Computed values

Compound, Space group, Case, Functional, Remark, Result, observed
GeC5, P3m1, "(11-20) surface, 5.5 Å film", DFT (r2SCAN), -, surface energy γ -1.24 J m⁻², -
zinc blende indium antimonide, "F-43m, No. 216", "(110) surface plane, 9.3 Å thin film", revTPSS, doubtful: it includes the strain energy of another functional's geometry, surface energy γ 0.37 J m⁻², -
zirconium disilicide (ZrSi2), "Cmcm, No. 63", +1.2% biaxial strain in the (001) plane, DFT (r2SCAN), -, DOS within ~0.4 eV of EF 0.233 states/eV per atom, -
ramsdellite MnO2, Pnma, "(100) surface, 13.6 Å film", DFT-LDA, not the ground state, maximum local spin moment 2.355 μ_B, -
HfZrCN, "P4/mmm, No. 123", "(110) surface plane, 6.9 Å thin film", DFT (PBEsol), -, calculated bandgap energy 0.00 eV, -
ordered Ta0.5Nb0.5N, "C2, No. 5", -, DFT (PBE), -, DOS within ~0.4 eV of EF 0.130 states/eV per atom, -
Hf2ZrSe6, "P-3m1, No. 164", "Cl_Se (site 2 of 3), substituted fraction x = 1/24", PBE+D3(BJ), -, length of lattice vector a 3.718 angstrom; c 18.22 angstrom; average bond length at the dopant site (3 nearest neighbors) 2.677 angstrom; per-atom volume change ΔV/V0 -0.473 %, -
In3Ga2P2As3, "R3m, No. 160", "(11-20) surface plane, 8.4 Å thin film", PBE+D3(BJ), -, conduction band minimum below the vacuum level 3.80 eV, -
ordered WS1.5Te0.5, "Pmc21, No. 26", "2D sheet, 2-layer-thick film", r2SCAN+D3(BJ), -, ⟨dNN⟩ 2.454 angstrom; thickness between the outermost atoms 10.12 angstrom; average interlayer distance d 6.624 angstrom, -
ThRhSi3, I4mm, "(100) surface, 4.2 Å film", r2SCAN+SOC, doubtful, DOS within ~0.2 eV of EF 0.472 states/eV per atom, -
SnSi2Ge3, "P3m1, No. 156", -, MACE-MPA-0 (machine-learned potential), -, bulk modulus 65 GPa, -
B1 lead telluride, -, -, PET-OMat-S (machine-learned potential), -, bulk modulus 37 GPa, "bulk modulus = 41.1 GPa (single crystal, 303.2 K, from single-crystal elastic constants)"
MgZn2Se3, "P3m1, No. 156", -, DFT (PBEsol), -, heat of formation -0.83 eV/atom, -
Ga6TeSe5, -, "neutral V_Ga (next to 1 Ga, 2 Se and 1 Te) in a sheet, relative to the pure elements, supercell of 36 atoms", MACE-MPA-0 (machine-learned potential), -, defect formation energy 1.84 eV, -
CsCd4As3, R-3m, "neutral Cd vacancy (4-fold site), 32-atom cell, from the pure elements", r2SCAN+SOC, doubtful: it includes the strain energy of another functional's geometry, defect formation energy 1.29 eV, -
4H-Ge, P63/mmc, "neutral Ge vacancy (site 2 of 2), 72-atom cell, from the pure elements", GFN1-xTB (tight binding), -, defect formation energy 0.45 eV, -
HfPtSi2, "Pmc21, No. 26", "(010) surface plane, 20.4 Å thin film", DFT (r2SCAN), -, DOS within ~0.2 eV of EF 0.495 states/eV per atom, -
GeSiC, "P3m1, No. 156", "(11-20) surface plane, 10.0 Å thin film", DFT (PBEsol), -, calculated bandgap energy 0.19 eV, -
Ga2AlAs3, "Imm2, No. 44", "(010) surface plane, 18.1 Å thin film", DFT (PBEsol), -, conduction band minimum below the vacuum level 4.30 eV, -
CsBSe3, "P21/c, No. 14", "(001) surface plane, 12.2 Å thin film", HSE06@PBE, -, conduction band minimum below the vacuum level 2.58 eV, -
rock salt zinc oxide, -, "(110) surface plane, 15.1 Å thin film", DFT (r2SCAN), -, conduction band minimum below the vacuum level 4.70 eV, ZnO (P63mc): electron affinity = 4.35 eV (approximate)
wurtzite InN, P63mc, "(10-10) surface, 6.2 Å film", DFT (PBE), -, VBM depth below vacuum 5.20 eV, -
GeSi2, "I-4m2, No. 119", "(100) surface plane, hydrogen-terminated film, 7.9 Å thick", DFT (PBE), -, slab thickness between the outermost non-H nuclei 5.869 angstrom; minimum pair distance r_min (H atoms omitted) 2.361 angstrom, -
ordered Mg0.5Cd0.5Te, "I-42d, No. 122", -, DFT (PBEsol), -, heat of formation -0.60 eV/atom, -